With rVV10, we obtain for α-nitrogen (N) (at 1 GPa) (remark: doubtful: the result may have an error that comes from the set-up or the analysis) a min. optical phonon freq. at Γ (imag. as negative) of -27.50 1/cm.
Calculations on Cr1 Ir3 (space group #221) with PET-OMat-S (machine-learned potential) yield a min. optical phonon freq. at Γ (imag. as negative) of 112.8 1/cm.
With r²SCAN+D3(BJ)-ATM, we obtain for Mg2 O7 Ta2 (space group #227) a min. optical phonon freq. at Γ (imag. as negative) of -124.7 1/cm, a direction-averaged optical dielectric constant of 4.557, a n<sub>∞</sub> (orientational average) of 2.135 and a Δn (n<sub>e</sub> − n<sub>o</sub>) of 0.000.
With PBEsol, we obtain for L12 TiRh<sub>3</sub> a min. optical phonon freq. at Γ (imag. as negative) of 173.3 1/cm.
With PBEsol, we obtain for dicobalt silicide (Co<sub>2</sub>Si) (space group #189) (lattice parameters set to Pd<sub>2</sub>Si values) a min. optical phonon freq. at Γ (imag. as negative) of -29.44 1/cm.
Calculations on Mo1 V5 (space group #164) with HSE06 yield a min. optical phonon freq. at Γ (imag. as negative) of 139.4 1/cm.
With LDA, we obtain for HfOsCoGa (space group F-43m) a min. optical phonon freq. at Γ (imag. as negative) of 184.3 1/cm.
With vdW-DF3-opt1, we obtain for LiTaF6 (space group Fm-3m) a min. optical phonon freq. at Γ (imag. as negative) of -42.67 1/cm.
Calculations on Cd1 Cu2 Se4 Si1 (space group #31) (under +2.25% shear between [100] and [001]) with HSE06 yield a min. optical phonon freq. at Γ (imag. as negative) of 43.38 1/cm.
Calculations on TiPtCoAl (space group F-43m) with r2SCAN (remark: not the ground state) yield a min. optical phonon freq. at Γ (imag. as negative) of 167.0 1/cm.
Calculations on Al4 Ga1 Pt1 (space group #123) with HSE12s yield a min. optical phonon freq. at Γ (imag. as negative) of 112.8 1/cm.
Calculations on La1 Ni1 Sr2 (space group #99) with PET-OMat-S (machine-learned potential) yield a min. optical phonon freq. at Γ (imag. as negative) of 36.92 1/cm.